1. clean (001) surface of germanium with 2×1 periodicity, reaction SnH4(g) → SnH3* + H* (dissociative adsorption) at the two atoms of one dimer (bare Ge and bare Ge), lateral cell area of 2.56 nm²: r2SCAN+rVV10 ZPE(TS) − ZPE(adsorbed state) -0.02 eV, zero-point correction to ETS, with the separated reactants as the zero of energy 0.01 eV, zero-point correction to E_ads before reaction 0.03 eV, change in zero-point energy from the separated reactants to the product 0.05 eV
2. non-crystalline Si2N2O with functional groups at areal densities of 1.7 nm⁻² (NH2), 3.4 nm⁻² (OH) and 3.4 nm⁻² (NH), etch step (*O)SiF3 + H2O(g) → *OH + SiF3(OH)(g) (H2O breaking the last Si-O back bond; once the site has reacted with 2 HF; the site also has a dative bond to *NH2), at the Si initially bonded to F at 1.64, 1.64 and 1.67 Å, N at 1.74 Å and O at 1.77 Å, breaking its 1.77 Å bond, 1.18 nm² cell: r2SCAN+rVV10 (remark: one patch of a glass that a learned potential made; one site of one small amorphous model; other bonds change too; the reference surface relaxed to a lower form; the surface is metastable, as it has a lower form) zero-point vibrational energy (ZPVE) correction to the barrier height from the adsorbed state -0.08 eV, ZPE correction to ETS (referenced to the separated reactants) 0.01 eV
3. β-Si3N4(0001) with 6.0 NH2 and 6.0 NH per nm², reaction Si-N-H* + AlMe3 → Si-N-AlMe2* + CH4 (next cycle's ligand exchange; following N-H* + SiCl4 → N-SiCl3* + HCl and then N-SiCl3* + NH3 → N-SiCl2(NH2)* + HCl and then N-SiCl2(NH2)* + NH3 → N-SiCl(NH2)2* + HCl and then N-SiCl(NH2)2* + NH3 → N-Si(NH2)3* + HCl; the grafted Si is bonded to one NH of the surface), 1.50 nm² cell: r2SCAN+rVV10 ZPE contribution to Ea (from the adsorbed state) -0.06 eV, ΔZPE‡ relative to the separated reactants -0.01 eV, zero-point correction to the adsorption energy of the unreacted molecule 0.05 eV, ΔZPVE from isolated reactants to isolated products 0.04 eV
4. bare Ta(110), reaction OH* → O* + H* (ligand's decomposition on a metal; following H2O → OH* + H), 1.23 nm² cell: r2SCAN+rVV10 ZPE correction to Ea -0.18 eV, zero-point correction to ΔE_rxn -0.11 eV
5. α-AlF3(01-12) at its sixfold site, ligand transfer F* + SiBr4 → Br* + SiFBr3, which hands Br to a top Al atom (originally bonded to 6 F), 1.92 nm² cell: r2SCAN+rVV10 (remark: the saddle may be that of another motion) zero-point correction to the activation barrier (from an intermediate) -0.01 eV, ZPE(TS) − ZPE(separated reactants) 0.03 eV
6. TiN(111) where the next N layer is entirely NH, reaction N-TiCl3* + NH3 + NH3 → N-TiCl2(NH2)* + NH3·HCl (co-reactant's ligand exchange; following N-H* + TiCl4 → N-TiCl3* + HCl; the grafted Ti is bonded to one N and two NH of the surface), lateral cell area of 0.93 nm²: r2SCAN+rVV10 (remark: the saddle covers only a later part of the step; the saddle covers only part of the step; the saddle may be that of another motion) ZPE(TS) − ZPE(adsorbed state) 0.02 eV, zero-point correction to ETS, with the separated reactants as the zero of energy 0.17 eV
7. bare GaAs(110) surface, reaction SiH3(NiPr2) → SiH3* + NiPr2* (dissociative adsorption), lateral cell area of 1.35 nm²: r2SCAN+rVV10 ZPE(TS) − ZPE(adsorbed state) -0.03 eV, zero-point correction to ETS, with the separated reactants as the zero of energy -0.02 eV, zero-point correction to E_ads before reaction 0.01 eV, change in zero-point energy from the separated reactants to the product -0.04 eV
8. H-saturated Si(100)-2×1 (two H per dimer, one on each Si), reaction Si-H* + Al(OMe)3 → Si-Al(OMe)2* + MeOH (ligand exchange on a hydrogen-ended surface), lateral cell size 1.18 nm²: r2SCAN+rVV10 ZPE contribution to Ea (from the adsorbed state) -0.06 eV, ΔZPE‡ relative to the separated reactants -0.05 eV, zero-point correction to the adsorption energy of the unreacted molecule 0.01 eV, ΔZPVE from isolated reactants to isolated products 0.05 eV
9. α-cristobalite SiO2(101) with 4.9 single silanols per nm², reaction O-AlEt2* + N2H4 → O-AlEt(NHNH2)* + C2H6 (co-reactant's ligand exchange; following O-H* + AlEt3 → O-AlEt2* + C2H6; the grafted Al is bonded to one O and one OH of the surface), 1.63 nm² cell: r2SCAN+rVV10 ZPE contribution to Ea (from the adsorbed state) -0.11 eV, ΔZPE‡ relative to the separated reactants -0.06 eV, ΔZPVE from isolated reactants to isolated products 0.00 eV
10. fluorinated m-ZrO2(-111) with 18.0 F/nm², ligand transfer F* + TiCl4 → Cl* + TiFCl3, which hands Cl to a top Zr atom (originally bonded to 5 F and 3 O; already with 2 Cl in place of as many F), A = 1.33 nm² per surface cell: r2SCAN+rVV10 (remark: a ligand has nearly transferred in the adsorbed state; other bonds change too; the saddle covers only part of the step; the starting surface has a lower form; the surface is metastable, as it has a lower form) ΔE_ZPE for the barrier measured from the adsorbed state 0.00 eV
11. ScF3(100) at its fivefold site, ligand transfer F* + GeCl4 → Cl* + GeFCl3, which hands Cl to a top Sc atom (originally bonded to 5 F), A = 1.62 nm² per surface cell: r2SCAN+rVV10 ΔE_ZPE for the barrier measured from the adsorbed state 0.00 eV, ZPE(TS) − ZPE(separated reactants) 0.02 eV, ΔZPE of adsorption before reaction 0.03 eV, reaction ZPE change, ΔZPE_rxn (separated products minus separated reactants) 0.01 eV
12. clean rutile SnO2(110) surface, etch step *SnF + HF(g) → *SnF-F + H (on 1 O) (HF splitting its H-F bond; once the site has reacted with 1 HF), 1.29 nm² slab model: r2SCAN+rVV10 (remark: sensitive to the slab's thickness) zero-point vibrational energy (ZPVE) correction to the barrier height from the adsorbed state 0.01 eV, ZPE correction to ETS (referenced to the separated reactants) 0.07 eV, ΔZPE for reactant adsorption 0.06 eV, ΔZPE_rxn (separated reactants → product) 0.10 eV